Calculated properties

1. Cu3BiCs2F11 [Pm, #6]: r2SCAN+U (remark: the magnetic order is undecided) magnetic moment 0.00 μB/atom
2. In3AsS6 [Cm]: r2SCAN+rVV10 magnetic moment 0.00 μB/atom